Simulation summary

Within r2SCAN, the Cu-F complex (substitutional Cu and off-center substitutional F on two Al sites) in aluminum [Fm-3m] (108-site supercell, pair separation 3.34 Å, lattice-site separation 2.82 Å, 1 common host neighbor, F coordinated by 3 Al) is found to have a shortest F-Al interatomic distance of 1.93 Å and an off-center displacement of F of 1.50 Å.